| Compound | Space group | Method | Remark | Magnetic moment [μB per atom] |
|---|---|---|---|---|
| Er$_{3}$Ni$_{6}$Si$_{2}$ | #229 | r²SCAN | 4f moments left out | 0.0 |
| SnSb4Te7 | P-3m1 | r2SCAN+rVV10 | - | 0.0 |
| TlCuZrTe3 | Cmcm | r²SCAN | - | 0.0 |
| C$_{2}$N$_{4}$Si | #224 | r²SCAN | - | 0.0 |
| Bi$_{4}$CsK$_{4}$ | #12 | r2SCAN+rVV10 | - | 0.0 |
| ordered V$_{3}$Ge$_{0.5}$Si$_{0.5}$ | #200 | GGA-PBEsol | - | 0.0 |
| Mn$_{2}$NZn | #63 | r²SCAN | - | 0.0 |
| CrPt$_{5}$ | #65 | r²SCAN | - | 0.0 |
| Pr$_{2}$PtZn | #225 | r²SCAN | 4f moments left out | 0.0 |
| CaCoO$_{10}$Si$_{4}$ | #130 | r2SCAN+U | the magnetic order is undecided | 0.2 |
| CaGe$_{2}$LiZn$_{2}$ | #164 | r²SCAN | - | 0.0 |
| La2Ti2SiO9 | C2/m | r²SCAN | - | 0.0 |
| Fe$_{2}$O$_{11}$Te$_{4}$ | #14 | r2SCAN+U | - | 0.0 |
| Ag$_{2}$HgSe$_{3}$SnTe | #8 | r2SCAN+rVV10 | - | 0.0 |
| ScNb2Al4 | I4/mmm | GGA-PBEsol | - | 0.0 |
| MgO$_{7}$S$_{2}$ | #2 | HSE06 | - | 0.0 |